Simulation summary

## BN (F-43m), Si on B's site next to a vacancy of B, charge +1, spin 3/2, about Cs symmetry, nucleus: N with 3 B at 1.52 to 1.53 Å, 2.85 Å from the atom with the most spin, mean of 2 alike
HSE06 results
isotropic hyperfine parameter A_iso of ¹⁴N: 15.5 MHz
dipolar hyperfine coupling T of ¹⁴N (A∥ = A_iso + 2T): 12.2 MHz
quadrupolar coupling constant C_Q for nitrogen-14: 2.96 MHz
quadrupole asymmetry parameter: 0.05
net spin within the atom's Voronoi cell: 0.695 electrons
integrated s spin density inside the atomic PAW sphere: 0.025 electrons

## m-zirconium(IV) oxide, N dopant on an O site adjacent to a N dopant on an O site, charge +1, spin 1/2, on the O site with 3 Zr at a mean 2.09 Å and the O site with 3 Zr at a mean 2.09 Å, about C1 symmetry, nucleus: N with 1 N at 1.35 Å and 3 Zr at 2.21 to 2.22 Å, part of the defect, 1.35 Å from the atom with the most spin
HSE06 results
isotropic hyperfine parameter A_iso of ¹⁴N: 3.19 MHz
dipolar hyperfine coupling T of ¹⁴N (A∥ = A_iso + 2T): 13.1 MHz
net spin within the atom's Voronoi cell: 0.250 electrons
integrated s spin density inside the atomic PAW sphere: 0.004 electrons
integrated p spin density inside the atomic PAW sphere: 0.156 electrons

## wurtzite gallium mononitride (P6_3mc), Zn dopant on a Ga site adjacent to a Sc dopant on a Ga site, charge 0, spin 1/2, about Cs symmetry, nucleus: N with 2 Ga at 1.91 Å, 1 Zn at 1.97 Å and 1 Sc at 2.06 Å, 3.25 Å from the atom with the most spin
r2SCAN on HSE06 geometries results
remark: in a test radical the isotropic part was over 25% off the all-electron value
isotropic hyperfine parameter A_iso of ¹⁴N: 4.37 MHz
dipolar hyperfine coupling T of ¹⁴N (A∥ = A_iso + 2T): 4.05 MHz

## wurtzite aluminium nitride (P6_3mc), H at an interstitial site adjacent to a Ge dopant on an Al site, charge +1, spin 1/2, about Cs symmetry, nucleus: N with 4 Al at 1.88 to 1.90 Å, 2.29 Å from the atom with the most spin, mean of 2 alike
HSE06 results
remark: this charge is never the stable one
isotropic hyperfine parameter A_iso of ¹⁴N: 9.05 MHz
dipolar hyperfine coupling T of ¹⁴N (A∥ = A_iso + 2T): 3.55 MHz
quadrupolar coupling constant C_Q for nitrogen-14: 0.11 MHz
quadrupole asymmetry parameter: 0.53
net spin within the atom's Voronoi cell: 0.063 electrons
integrated s spin density inside the atomic PAW sphere: 0.004 electrons

## β-trisilicon tetranitride (P6_3/m), Rh dopant on a Si site, charge -2, spin 3/2, about Cs symmetry, nucleus: N with 3 Si at 1.71 to 1.74 Å, 4.53 Å from the atom with the most spin
PBEsol on HSE06 geometries results
isotropic hyperfine parameter A_iso of ¹⁴N: 1.40 MHz
dipolar hyperfine coupling T of ¹⁴N (A∥ = A_iso + 2T): 0.28 MHz
quadrupolar coupling constant C_Q for nitrogen-14: -2.16 MHz
net spin within the atom's Voronoi cell: 0.017 electrons

## cubic Y2O3 (Ia-3), F on O's site next to N on O's site, charge -1, spin 1/2, about C1 symmetry, nucleus: N with 4 Y at 2.22 to 2.29 Å, part of the defect, 4.83 Å from the atom with the most spin
HSE06 results
remark: this charge is never the stable one
isotropic hyperfine parameter A_iso of ¹⁴N: 0.20 MHz
dipolar hyperfine coupling T of ¹⁴N (A∥ = A_iso + 2T): 0.04 MHz
quadrupolar coupling constant C_Q for nitrogen-14: -0.57 MHz
quadrupole asymmetry parameter: 0.82
net spin within the atom's Voronoi cell: 0.000 electrons

## HfZrO4 (hafnium zirconate) (Pc), Y dopant on a Hf site adjacent to a N dopant on an O site, polar orthorhombic phase, Hf and Zr in alternate (001) planes, charge +3, spin 1/2, on the O site with 2 Hf and 1 Zr at a mean 2.11 Å, about C1 symmetry, nucleus: N with 2 O at 1.33 to 1.35 Å, 2 Zr at 2.26 to 2.74 Å and 1 Y at 2.34 Å, part of the defect and with the most spin
DD-PBE0 on HSE06 geometries results
isotropic hyperfine parameter A_iso of ¹⁴N: 27.7 MHz
dipolar hyperfine coupling T of ¹⁴N (A∥ = A_iso + 2T): 33.5 MHz
quadrupolar coupling constant C_Q for nitrogen-14: 4.81 MHz
net spin within the atom's Voronoi cell: 0.535 electrons